First-principles data

rhombohedral Al4BNP4 in No. 160 by MACE-MPA-0 (machine-learned potential) (remark: without LO-TO splitting) => highest Γ-point phonon frequency 635 cm⁻¹
BaSiSe3 in C2/m by PET-OMat-S (machine-learned potential) (remark: without LO-TO splitting) => highest Γ-point phonon frequency 452 cm⁻¹
tetragonal intermetallic SrCuIn3 in No. 107 by HSE (remark: without LO-TO splitting) => highest Γ-point phonon frequency 178 cm⁻¹
monoclinic C2H4O2SSe in No. 7, pressurized to 4.5 GPa by rVV10 (remark: without LO-TO splitting) => highest Γ-point phonon frequency 3153 cm⁻¹
Au4Ge in I4/m by HSE (remark: without LO-TO splitting) => highest Γ-point phonon frequency 124 cm⁻¹
tetragonal intermetallic Nb2Pb in No. 139 by PET-MAD-S 1.6 (machine-learned potential) (remark: without LO-TO splitting) => highest Γ-point phonon frequency 185 cm⁻¹
rhombohedral PbSi6C3Ge4 in No. 160 by PET-MAD-S 1.6 (machine-learned potential) (remark: without LO-TO splitting) => highest Γ-point phonon frequency 816 cm⁻¹
tetragonal Hg2SnSiP4 in No. 82 by PET-OMAD-S+D3(BJ) (machine-learned potential) (remark: without LO-TO splitting) => highest Γ-point phonon frequency 460 cm⁻¹
monoclinic C2H8N4O3 in No. 14, pressurized to 0.5 GPa by r²SCAN+D3(BJ) (remark: without LO-TO splitting) => highest Γ-point phonon frequency 3525 cm⁻¹
V4C2InSn in P-6m2 by GGA-PBEsol (remark: without LO-TO splitting) => highest Γ-point phonon frequency 690 cm⁻¹
tetragonal Au2CuPbTe4 (gold copper lead telluride) in No. 121 by GGA-PBEsol (remark: without LO-TO splitting) => highest Γ-point phonon frequency 188 cm⁻¹
rhombohedral B5P2As2Sb in No. 160 by GFN1-xTB (tight binding) (remark: without LO-TO splitting) => highest Γ-point phonon frequency 783 cm⁻¹
tetragonal intermetallic MnFe3Ga4 in No. 123 by LDA (remark: without LO-TO splitting) => highest Γ-point phonon frequency 275 cm⁻¹
trigonal W5MoN6 (tungsten molybdenum nitride) in No. 156 by MACE-MPA-0 (machine-learned potential) (remark: without LO-TO splitting) => highest Γ-point phonon frequency 529 cm⁻¹
orthorhombic BaCuSO in No. 47 by MACE-MPA-0 (machine-learned potential) (remark: without LO-TO splitting) => highest Γ-point phonon frequency 395 cm⁻¹
Hf4Pd in I4/mmm by MACE-MPA-0 (machine-learned potential) (remark: without LO-TO splitting) => highest Γ-point phonon frequency 143 cm⁻¹
tetragonal intermetallic Ta8CoPd3 in No. 123 by MACE-MPA-0 (machine-learned potential) (remark: without LO-TO splitting) => highest Γ-point phonon frequency 137 cm⁻¹
cubic intermetallic RhPtNiGa in No. 216 by LDA (remark: without LO-TO splitting) => highest Γ-point phonon frequency 219 cm⁻¹
C5H10CdN4O4S2 in P212121 by CHGNet 0.3.0+D3(BJ) (machine-learned potential) (remark: without LO-TO splitting) => highest Γ-point phonon frequency 3337 cm⁻¹
rhombohedral BaB2O4 in No. 161, -2% uniaxial deformation along [0001] by r²SCAN (remark: without LO-TO splitting) => highest Γ-point phonon frequency 1551 cm⁻¹
tetragonal intermetallic TiNb2In in No. 131 by PET-OMat-S (machine-learned potential) (remark: without LO-TO splitting) => highest Γ-point phonon frequency 269 cm⁻¹
orthorhombic intermetallic MnFeCo6 in No. 65 by GGA-PBEsol (remark: doubtful; without LO-TO splitting) => highest Γ-point phonon frequency 274 cm⁻¹
tetragonal Sn8GeC7 in No. 81 by PET-OMat-S (machine-learned potential) (remark: without LO-TO splitting) => highest Γ-point phonon frequency 1657 cm⁻¹
Ba3CaHf2O8 in P-3m1 by MACE-MPA-0 (machine-learned potential) (remark: without LO-TO splitting) => highest Γ-point phonon frequency 770 cm⁻¹
orthorhombic intermetallic Rh3CuAl4 in No. 47 by PET-OMat-S (machine-learned potential) (remark: without LO-TO splitting) => highest Γ-point phonon frequency 335 cm⁻¹
PdNi6Si4 in P3m1 by MACE-MPA-0 (machine-learned potential) (remark: without LO-TO splitting) => highest Γ-point phonon frequency 384 cm⁻¹
SrNiSeO6 in P312 by MACE-MPA-0+D3(BJ) (machine-learned potential) (remark: without LO-TO splitting) => highest Γ-point phonon frequency 649 cm⁻¹
cubic Ag7Ge (silver germanide) in No. 225 by GGA-PBEsol (remark: without LO-TO splitting) => highest Γ-point phonon frequency 181 cm⁻¹
RbKCu4Cl4I2 in Pm by PET-MAD-S 1.6 (machine-learned potential) (remark: without LO-TO splitting) => highest Γ-point phonon frequency 244 cm⁻¹
Co3AgCu2Au2 in R3m by EAM (force field) (remark: without LO-TO splitting) => highest Γ-point phonon frequency 223 cm⁻¹
orthorhombic intermetallic NbCu2 in No. 71 by PET-OMat-S (machine-learned potential) (remark: doubtful: it relaxed to a cell whose proportions differ from the given one's by over 8%; without LO-TO splitting) => highest Γ-point phonon frequency 227 cm⁻¹
tetragonal intermetallic Ti7Ru in No. 139 by MACE-MPA-0 (machine-learned potential) (remark: without LO-TO splitting) => highest Γ-point phonon frequency 230 cm⁻¹